First-principles data

When a (11-20)-oriented Hg3ZnTe4 surface (R3m) (11.3 Å slab) is calculated with HISS, the calculated bandgap energy is 1.51 eV.

We ran HSE on the (110) surface of TaSe4 (P4/mcc) (16.7 Å film) and found that its calculated bandgap energy is 0.00 eV.